Simulation summary

Q: What does r2SCAN give for YCeNa₂S₄ (P2/m)?
A: The total magnetic moment per atom is 0.12 μB per atom.

Task: estimate the r2SCAN+U result for beta-FeKSiO₄.
Answer: total magnetic moment per atom 0.00 μB per atom

Q: What does r2SCAN+U+rVV10 give for V₂AgCsCl₈ (P-3)?
A: The total magnetic moment per atom is 0.33 μB per atom.

Task: estimate the r2SCAN result for Co₂FeMn (P4/mmm).
Answer: total magnetic moment per atom 2.27 μB per atom

Task: estimate the r2SCAN result for LiCuSbO4 (Imma).
Answer: total magnetic moment per atom 0.14 μB per atom

Q: What does r2SCAN give for Sn₃TaTi₁₂ (Pmmm)?
A: The total magnetic moment per atom is 0.34 μB per atom.

Q: What does r2SCAN+rVV10 give for SrNb4Se8 (C2/m)?
A: The total magnetic moment per atom is 0.00 μB per atom.

Task: estimate the r2SCAN+U result for KCoPO₄·H₂O (Pc).
Answer: total magnetic moment per atom 0.00 μB per atom

Task: estimate the r2SCAN result for AgVSb (P4/nmm).
Answer: total magnetic moment per atom 0.00 μB per atom

Q: What does r2SCAN+rVV10 give for K₃Gd(C₂O₄)₃·3H₂O (P-1)?
A: The total magnetic moment per atom is 0.23 μB per atom.

Q: What does r2SCAN+rVV10 give for Pu₂CaTe₄ (I-42d)?
A: The total magnetic moment per atom is 1.43 μB per atom.

Q: What does r2SCAN+U+rVV10 give for ordered TiI₂.₅Br₀.₅ (Amm2)?
A: The total magnetic moment per atom is 0.00 μB per atom.

Q: What does r2SCAN+rVV10 give for TcLiCsI₆ (P312)?
A: The total magnetic moment per atom is 0.00 μB per atom.

Q: What does r2SCAN+U give for V₃CoO₈ (Iba2)?
A: The total magnetic moment per atom is 0.00 μB per atom.

Task: estimate the r2SCAN result for Pd₆NiV₂ (Fmmm).
Answer: total magnetic moment per atom 0.31 μB per atom

Task: estimate the r2SCAN+U result for VMg₆CaO₈ (P4/mmm).
Answer: total magnetic moment per atom 0.00 μB per atom

Q: What does r2SCAN+U give for Tl2MnF5 (P4/mmm)?
A: The total magnetic moment per atom is 0.00 μB per atom.

Q: What does r2SCAN+U+rVV10 give for Fe₂HBr₆ (P-1)?
A: The total magnetic moment per atom is 0.00 μB per atom.

Task: estimate the r2SCAN+U result for RhNiLi₄O₆ (C2).
Answer: total magnetic moment per atom 0.08 μB per atom

Task: estimate the r2SCAN+U result for FeMnLaSrO₆ (Cm).
Answer: total magnetic moment per atom 0.80 μB per atom

Q: What does r2SCAN give for PtFeSc₄ (C2/c)?
A: The total magnetic moment per atom is 0.00 μB per atom.

Q: What does r2SCAN+rVV10 give for CrBa₄As₄ (P4₂/nmc)?
A: The total magnetic moment per atom is 0.00 μB per atom.

Task: estimate the r2SCAN+rVV10 result for UCu₂Cs₂Se₄ (C2/m).
Answer: total magnetic moment per atom 0.00 μB per atom

Q: What does r2SCAN+U+rVV10 give for Ni(H2PO4)2·2H2O (P21/c)?
A: The total magnetic moment per atom is 0.00 μB per atom.

Q: What does r2SCAN give for Cr₂YNa₃S₆ (C2/m)?
A: The total magnetic moment per atom is 0.00 μB per atom.

Q: What does r2SCAN give for Ir₄CoY₂Si₃ (P-4m2)?
A: The total magnetic moment per atom is 0.20 μB per atom.

Q: What does r2SCAN give for RuFeYP₂ (I-4m2)?
A: The total magnetic moment per atom is 0.00 μB per atom.

Q: What does r2SCAN+rVV10 give for CuCrTe4 (P2/m)?
A: The total magnetic moment per atom is 0.00 μB per atom.

Q: What does r2SCAN give for manganese thiogallate (Pm)?
A: The total magnetic moment per atom is 0.00 μB per atom.

Q: What does r2SCAN give for Mn2Pd9Cu (P4/mmm)?
A: The total magnetic moment per atom is 0.00 μB per atom.

Task: estimate the r2SCAN result for D019 Co₃Mo.
Answer: total magnetic moment per atom 0.00 μB per atom

Task: estimate the r2SCAN result for ScFe6Si6 (P6/mmm).
Answer: total magnetic moment per atom 0.00 μB per atom